DFT results

transition-state theory on rev-vdW-DF2//r2SCAN+rVV10 predicts that MoOCl4 adsorbed on fluorine-terminated TiN(111) with fluorine on every site that the next nitrogen layer would occupy (in-plane cell area 0.93 nm²) (remark: not checked against measurements; includes a rearrangement of the surface) has a lg(k<sub>des</sub>/s⁻¹), molecular desorption, T = 150 °C of 12.9.